Simulation summary

Crystal & Space group & System & Method & Remark & Result \\
\hline
Mg$_2$ZnP$_2$ & P3m1, No. 156 & - & r²SCANh & without LO-TO splitting & highest-frequency Γ mode without LO–TO splitting 364 cm^-1 \\
Zn$_2$W$_3$O$_8$ & P2$_1$3, No. 198 & temperature: 300, grain: 50 & Boltzmann equation in PET-MAD, on a structure that the potential relaxed and DFT didn't & - & average κ$_L$ at 300 K (MLIP, BTE) 6.55 W/m-K; κ$_{ph}$ at 300 K along the most thermally conductive direction, from the BTE using a machine learning potential (MLP) 6.55 W/m-K; κ$_L$ along the lowest-κ direction at 300 K (MLIP, BTE) 6.55 W/m-K; lattice thermal conductivity anisotropy ratio κ$_{max}$/κ$_{min}$ at 300 K (BTE, machine-learned potential) 1.00; average lattice thermal conductivity without isotope scattering at 300 K from the Boltzmann transport equation with a machine-learned interatomic potential 6.59 W/m-K; phonon ⟨Γ/ω⟩ at 300 K (MLIP, BTE) 1.20 % \\
TiWO$_4$ & C2/m, No. 12 & - & r²SCAN+rVV10 & - & current spin polarisation (positive for majority spin) 0.00 %; rms Fermi velocity 1.45 10⁵ m/s; lowest plasma frequency ω$_p$ along any direction 0.65 eV; ρ$_{0λ}$ 133.0 10⁻¹⁶ Ω m²; ρλ along the best axis 115.8 10⁻¹⁶ Ω m²; highest ρλ among the transport axes 153.0 10⁻¹⁶ Ω m² \\
Y$_3$N$_2$ & R$\bar{3}$m, No. 166 & - & r²SCAN+rVV10 & - & formation enthalpy -1.60 eV/atom \\
Cd$_4$InO$_5$ & I4/m, No. 87 & spin-orbit: if heavy & anisotropic Eliashberg theory in r²SCAN & - & anisotropic Eliashberg T$_c$ (r2SCAN, with any spin-orbit correction) 0.0 K \\
CaTaNbO$_4$ & Pmc2$_1$, No. 26 & - & DFT (r2SCAN) & - & formation enthalpy -2.90 eV/atom \\
Li$_2$ZnNi$_2$TiO$_6$ & C2/m, No. 12 & (131) face & DFT (r2SCAN) & - & ionisation energy 4.91 eV \\
Ga$_2$OF$_4$ & Cc, No. 9 & temperature: 300 & Boltzmann equation in PET-MAD, on a structure that the potential relaxed and DFT didn't & - & average κ$_L$ at 300 K (MLIP, BTE) 5.70 W/m-K; κ$_{ph}$ at 300 K along the most thermally conductive direction, from the BTE using a machine learning potential (MLP) 6.76 W/m-K; κ$_L$ along the lowest-κ direction at 300 K (MLIP, BTE) 4.84 W/m-K; lattice thermal conductivity anisotropy ratio κ$_{max}$/κ$_{min}$ at 300 K (BTE, machine-learned potential) 1.40; average lattice thermal conductivity without isotope scattering at 300 K from the Boltzmann transport equation with a machine-learned interatomic potential 5.72 W/m-K; phonon ⟨Γ/ω⟩ at 300 K (MLIP, BTE) 2.10 % \\